Computed values

Ba3WN4 (Pbca) by DFT (r2SCAN) -> shear modulus μ 21 GPa, Young's modulus of elasticity 56 GPa
β-Ba<sub>2</sub>TiO<sub>4</sub>, La on the Ba site (La<sub>Ba</sub>) by the study of a defect in HSE06 (with r2SCAN's lattice and size correction) -> acceptor transition level of the defect above the valence band maximum (HSE06) 5.49 eV, distance of the deepest charge transition level from the closer band edge, calculated with HSE06 0.68 eV, E<sub>C</sub> − E<sub>D</sub> of the dopant (HSE06) 0.68 eV
Ba16LaCu7NbTe7O48 (Cmmm) by r2SCAN+U -> volume 14.0 Å3/atom
LiB3N (P-3m1) by DFT (r2SCAN) -> theoretical band gap 2.56 eV
KPd2 (Fd-3m) by DFT (r2SCAN) -> enthalpy of formation -0.05 eV/atom
Ca2BeSb2 (I-42d) by hybrid DFT (HSE06) -> theoretical minimum direct band gap 1.10 eV, theoretical fundamental gap including spin–orbit effects 0.51 eV
pyrochlore Dy<sub>2</sub>Ti<sub>2</sub>O<sub>7</sub> by hybrid DFT (HSE06) (remark: 4f levels left out) -> theoretical band gap 4.50 eV
Sr<sub>7</sub>Cu<sub>16</sub>ZnO<sub>24</sub> (#25) by r2SCAN+U -> net spin moment 0.00 μ_B/atom
rock-salt CrN (#225) by hybrid DFT (HSE06) -> theoretical band gap 1.47 eV
TaNb3Pt4In3Ga (I222), (011) surface by r2SCAN+rVV10 -> E<sub>vac</sub> − E<sub>F</sub> 4.27 eV
AgCuCdSiSe<sub>4</sub> (#82), (110)-oriented surface by DFT (r2SCAN) -> E<sub>surf</sub> 0.49 J m⁻²
K<sub>2</sub>Br (#194), (10-12)-oriented surface by DFT (r2SCAN) -> E<sub>surf</sub> 0.16 J m⁻²
Ti<sub>3</sub>CN (#151) by DFT (r2SCAN) -> density 4.81 g/cc, cohesive energy (E<sub>coh</sub>) 6.58 eV/atom, Fermi-level density of states 0.491 per eV per atom
Zn<sub>2</sub>SnSiAs<sub>4</sub> (#121) by r2SCAN+rVV10 -> theoretical band gap 0.38 eV
Pa<sub>3</sub>N<sub>4</sub>Te (#166) by DFT (r2SCAN) -> enthalpy of formation -1.90 eV/atom
TiW<sub>2</sub>Al (#225) by DFT-PBEsol -> enthalpy of formation 0.21 eV/atom
KBiO(SO<sub>4</sub>) (#82), (110)-oriented surface by DFT (r2SCAN) -> E<sub>surf</sub> 0.22 J m⁻²
NbW<sub>2</sub>Se<sub>2</sub>S<sub>3</sub>Cl (#6) by r2SCAN+rVV10 -> shear modulus μ 36 GPa, Young's modulus of elasticity 88 GPa
Li7Zn4GaN6 (C222) by DFT (r2SCAN) -> volume 9.4 Å3/atom
InAlTe<sub>2</sub> (#140) by DFT (r2SCAN) -> net spin moment 0.00 μ_B/atom
CaEr<sub>3</sub>Co<sub>7</sub>Si<sub>7</sub> (#129) by DFT (r2SCAN) (remark: 4f moments left out) -> net spin moment 0.00 μ_B/atom
Ir4SnSb3 (Pmm2) by DFT (r2SCAN) -> volume 19.5 Å3/atom
Ta<sub>3</sub>Tl<sub>2</sub>C<sub>2</sub> (#194) by DFT (r2SCAN) -> density 14.49 g/cc, cohesive energy (E<sub>coh</sub>) 6.50 eV/atom, Fermi-level density of states 0.341 per eV per atom
Pd<sub>2</sub>PtAs (#62) by DFT (r2SCAN) -> net spin moment 0.00 μ_B/atom